DFT results

B2NiO6Pb [R-3]; r2SCAN+U; ρ_calc 6.35 g/cm^3; ΔE vs. competing phases -12 meV/atom
B2Co2La [I4/mmm]; DFT-r2SCAN; ρ_calc 7.01 g/cm^3; ΔE vs. competing phases -56 meV/atom; E_coh 5.59 eV/atom; density of states at the Fermi level 0.40 per eV per atom
La3GaOS5 [Pnma]; DFT-r2SCAN; ρ_calc 5.00 g/cm^3; ΔE vs. competing phases -10 meV/atom; E_coh 5.58 eV/atom
B2Rh2Sr [Fddd]; DFT-r2SCAN; ρ_calc 6.93 g/cm^3; ΔE vs. competing phases -39 meV/atom; E_coh 5.64 eV/atom; density of states at the Fermi level 0.18 per eV per atom